First-principles data

According to HSE06 hybrid DFT, Au_Si (4-fold site) in platinum silicide Pt₂Si₃ (P6₃/mmc) (site fraction 1/18) has a density of states within about 0.4 eV of the Fermi level of 0.221 states/eV per atom. At the HISS level, S_C in titanium tantalum aluminum carbide TiTaAlC (P-6m2) (site fraction 1/8) shows a density of states within about 0.4 eV of the Fermi level of 0.282 states/eV per atom. At the DFT (PBEsol) level, Li_Ti in r-TiAl₂ (site fraction 1/8) shows a density of states within about 0.4 eV of the Fermi level of 0.447 states/eV per atom. According to WC, MgVRuCo (F-43m) has a density of states within about 0.4 eV of the Fermi level of 0.509 states/eV per atom. According to r²SCAN+rVV10, Ni_In⁰ in Ti₂Pd₂Ni₂InAl (P-4m2) (supercell of 32 atoms) (remark: doubtful: the average over energy may be far from the value at the Fermi level itself, and can even change the other way) has a density of states within about 0.4 eV of the Fermi level of 0.737 states/eV per atom. At the HSE06 hybrid DFT level, Ru_Rh in V-Rh-Ga compound VRh₂Ga (P4/mmm) (site fraction 1/16) (remark: doubtful: the cells may differ in a second way, such as a distortion that only some of them made, so their differences needn't come from the stated change) shows a density of states within about 0.4 eV of the Fermi level of 0.318 states/eV per atom. At the r²SCAN-L level, Oᵢ⁰ in Mg-Rh-Ag compound Mg₆RhAg₂ (P-3m1) (supercell of 36 atoms) shows a density of states within about 0.4 eV of the Fermi level of 0.356 states/eV per atom. At the HISS level, Bi_Sn in Ca-Ga-Sn compound CaGa₂Sn (Pnma) (site fraction 1/8) (remark: doubtful) shows a density of states within about 0.4 eV of the Fermi level of 0.202 states/eV per atom. According to r2SCAN meta-GGA, Ge_In (6-fold site) in Ni-Ag-In compound Ni₂AgIn (P-3m1) (site fraction 1/9) has a density of states within about 0.4 eV of the Fermi level of 0.758 states/eV per atom. At the HSE06 hybrid DFT level, the Y-Pd-Sn compound YPdSn (P31m) shows a density of states within about 0.4 eV of the Fermi level of 0.316 states/eV per atom. According to HISS, Ca_Ba in Ba-Au-Zn-Ga compound BaAuZn₂Ga (I4mm) (site fraction 1/5) has a density of states within about 0.4 eV of the Fermi level of 0.369 states/eV per atom. According to r2SCAN meta-GGA, Al_Co in Mn-Fe-Co compound Mn₂Fe₅Co (I4/mmm) (site fraction 1/4) has a density of states within about 0.4 eV of the Fermi level of 0.807 states/eV per atom, a spin polarisation near the Fermi level of -56.25 %, a net spin moment of the cell of 86.13 μB and a largest spin moment on one atom of 3.337 μB. At the HISS level, Bi substituting for Mn in MnAl (P4/mmm) (12.5% Bi) shows a density of states within about 0.4 eV of the Fermi level of 0.319 states/eV per atom, a spin polarisation near the Fermi level of -32.16 %, a net spin moment of the cell of 24.32 μB and a largest spin moment on one atom of 3.857 μB. According to vdW-DF, Va_Se⁰ (next to 2 Cu) in a sheet of Cu₂Sb₂Se₅ (supercell of 36 atoms) has a density of states within about 0.4 eV of the Fermi level of 0.491 states/eV per atom. According to vdW-DF-C09, B_C in V₄SnC₂Se (P-6m2) (site fraction 1/8) has a density of states within about 0.4 eV of the Fermi level of 0.730 states/eV per atom. At the HSEsol level, the Sc-Fe-Al compound ScFe₂Al₄ (I4/mmm) shows a density of states within about 0.4 eV of the Fermi level of 0.372 states/eV per atom, a spin polarisation near the Fermi level of -19.60 % and a largest spin moment on one atom of 2.759 μB.